1. trigonal intermetallic LuAuAl in #157, In<sub>Al</sub> center, site fraction 1/9: PBEsol substitution energy 0.28 eV
2. tetragonal intermetallic LaMnIn<sub>5</sub> in #123, neutral La<sub>Mn</sub> center, supercell of 28 atoms: r2SCAN density of states within about 0.4 eV of the Fermi level 0.507 states/eV per atom, spin polarisation near the Fermi level -3.11 %, net spin moment of the cell 10.69 μB, largest spin moment on one atom 3.919 μB
3. PdTe2 in P-3m1, Cd substituting for Pd, 16.7% Cd: revTPSS density of states within about 0.4 eV of the Fermi level 0.478 states/eV per atom
4. rhombohedral sodium molybdenum selenide NaMo<sub>6</sub>Se<sub>8</sub> in #148, S<sub>Se</sub> center (next to 4 Mo), site fraction 1/16: r2SCAN density of states within about 0.4 eV of the Fermi level 0.487 states/eV per atom
5. orthorhombic Ag<sub>2</sub>H<sub>2</sub>F<sub>5</sub> in #71, (100)-oriented surface, 7.1-Å-thick slab: PBEsol calculated smallest direct gap 0.507 eV
6. HfZr3NbN5 in I4mm, Se substituting for N (next to 4 Hf, 1 Nb and 1 Zr), 1 in 25: r2SCAN density of states within about 0.4 eV of the Fermi level 0.328 states/eV per atom
7. monoclinic La<sub>2</sub>C<sub>2</sub>O in #15, (010)-oriented surface, 6.4-Å-thick slab: PBEsol calculated band gap 0.00 eV
8. orthorhombic strontium silver aluminum silicide SrAgAl<sub>2</sub>Si in #44: PBEsol formation energy -0.34 eV per atom
9. monoclinic barium cadmium arsenide Ba<sub>2</sub>Cd<sub>2</sub>As<sub>3</sub> in #12, neutral V<sub>As</sub> center (7-fold site), supercell of 42 atoms: HSE06 calculated widest gap near the Fermi level 0.482 eV, largest spin moment on one atom 0.044 μB
10. monoclinic intermetallic Sr<sub>4</sub>Pd<sub>3</sub>AuZn<sub>4</sub> in #6: r2SCAN density of states within about 0.4 eV of the Fermi level 0.440 states/eV per atom, shear modulus (Hill average) 22.56 GPa, Young's modulus (Hill average) 59.88 GPa, energy of mixing from SrPdZn and SrAuZn in the Pnma structure 3.192 meV/atom, Poisson's ratio (Hill average) 0.327, longitudinal speed of sound in a polycrystal 3.563 km/s
11. Cu2InSn in Pmmn, (100) surface, 8.1 Å film: PBEsol (remark: doubtful) density of states within about 0.2 eV of the Fermi level 0.475 states/eV per atom
12. Sc6Ir5Pt in Cmmm, neutral Ir vacancy (site 2 of 3), 36-atom cell: HSE06 (remark: doubtful) density of states within about 0.4 eV of the Fermi level 0.278 states/eV per atom
13. In4NP2As in Pm, neutral As-on-N antisite, 32-atom cell, from the pure elements: MACE-MPA-0 (machine-learned potential) formation energy -1.27 eV
14. Fr2NaAlCl6 in Fm-3m: PBEsol volume 27.3 Å³ per atom
15. trigonal Zn<sub>3</sub>S<sub>2</sub>Se in #157, (10-10)-oriented surface, 11.5-Å-thick slab: Stillinger-Weber (force field) surface energy 1.06 J/m²
16. orthorhombic TaW<sub>3</sub>S<sub>4</sub>Se<sub>4</sub> in #25: r2SCAN+D3(BJ) lattice constant a 3.274 Å, lattice constant b 12.68 Å, lattice constant c 5.675 Å
17. Fe5Al2Si in Fmmm, Ga substituting for Al, 1 in 8: PBEsol substitution energy 0.53 eV
18. monoclinic intermetallic Ti<sub>9</sub>Sc<sub>2</sub>Al<sub>25</sub> in #5, two solute atoms far from each other: SevenNet-0 (machine-learned potential) interaction energy of the pair (negative for attraction) 0.749 eV
19. trigonal H<sub>2</sub>Cd<sub>2</sub>O<sub>3</sub> in #164, two-dimensional crystal, 2 monolayers: HISS calculated band gap 3.19 eV
20. Mn3Ga2Al2, (100) film, about 8 Å thick (on the ordered crystal's own axes): HISS (remark: doubtful) work function 4.57 eV
21. rhombohedral rubidium potassium lead iodide RbKPb<sub>2</sub>I<sub>6</sub> in #146, neutral H<sub>i</sub> center, supercell size: 30 atoms, reference: pure elements: LDA (remark: doubtful: it includes the strain energy of another functional's geometry) formation energy 1.89 eV
22. tetragonal calcium palladium antimonide Ca<sub>2</sub>Pd<sub>3</sub>Sb<sub>4</sub> in #139, neutral V<sub>Ca</sub> center (12-fold site), supercell of 36 atoms: r2SCAN mean outward shift of the defect site's first shell of neighbours 0.008 Å, largest shift of a host atom 0.060 Å
23. tetragonal intermetallic TaNbW<sub>4</sub>Mo<sub>2</sub> in #115: SevenNet-l3i5 (machine-learned potential) shear modulus (Hill average) 59.70 GPa, Young's modulus (Hill average) 166.9 GPa, elastic constant C11 351.3 GPa, elastic constant C12 231.9 GPa, elastic constant C13 231.9 GPa, elastic constant C33 350.5 GPa
24. tetragonal strontium calcium titanium oxide SrCaTi<sub>2</sub>O<sub>6</sub> in #121, neutral V<sub>Ti</sub> center, supercell size: 40 atoms, reference: pure elements: r2SCAN formation energy 16.52 eV